Calculated properties

CCSD(T)//ωB97X-D3(BJ) run on the gas-phase ligand exchange Ni(CH2CHCH2)Cp + Al(CH3)3 → Ni(CH2CHCH2)(CH3) + Al(CH3)2Cp (remark: not checked against measurements; a large T1 diagnostic) finished: 298 K reaction enthalpy = 174.7 kJ mol⁻¹
ωB97M-V//ωB97X-D3(BJ) run on gaseous Mo(OH)⁺, cation of: hydroxomolybdenum finished: GS spin multiplicity = 5
r²SCAN run on molybdenite (MoS₂) (space group P6₃/mmc, #194), hydrogen at an interstitial site (Hᵢ), 2H polytype, at the measured lattice, charge +1, C3v symmetry, atom: the defect's H, with 1 S as neighbours finished: largest eigenvalue of the on-site force-constant matrix (all other atoms held fixed) = 21.7 eV/Å², on-site IFC (intermediate axis, other atoms fixed) = 0.81 eV/Å², self-force constant along the softest principal axis with the rest of the lattice frozen = 0.74 eV/Å², harmonic ZPE(H) − ZPE(D) = 59 meV
LDA run on ZrO₂ in the tetragonal P42/nmc structure with Ca replacing 3.12% of the cations, charge-balanced by vacancies on 1.56% of the O sites, cell and ions relaxed to zero stress, single Zr₃₁CaO₆₃ SQS cell (remark: not checked against measurements) finished: average ion-clamped dielectric constant ε_∞ = 5.52